{"formula": "Sr2CoH5", "sg": "I4mm", "case": "in the unit cell of Sr2IrH5", "xc": "MACE-MPA-0 (machine-learned potential)", "bulk modulus B [GPa]": 33}
{"formula": "ordered Ge0.5Sn0.5S0.25Te0.75", "sg": "P4/mmm", "xc": "DFT-PBEsol", "bulk modulus B [GPa]": 54}
{"formula": "MnCo2InN", "sg": "P4/mmm", "xc": "DFT-PBEsol", "bulk modulus B [GPa]": 153}
{"formula": "CaIn2Pb", "sg": "P4/mmm", "xc": "PET-MAD-S 1.6 (machine-learned potential)", "bulk modulus B [GPa]": 40}
{"formula": "PbCd4S5", "sg": "I4/mmm", "xc": "PET-MAD-S 1.6 (machine-learned potential)", "bulk modulus B [GPa]": 70}
{"formula": "VSiP", "sg": "P4/nmm", "xc": "DFT-PBEsol", "bulk modulus B [GPa]": 179}
{"formula": "ordered Hf0.5Zr1.5PbAs", "sg": "P-3m1", "case": "P-3m1-ordered, unlike-pair fraction 17%", "xc": "PET-OMat-S (machine-learned potential)", "bulk modulus B [GPa]": 92}
{"formula": "Mg2Co2Ga3", "sg": "C2/m", "xc": "PET-OMat-S (machine-learned potential)", "bulk modulus B [GPa]": 81}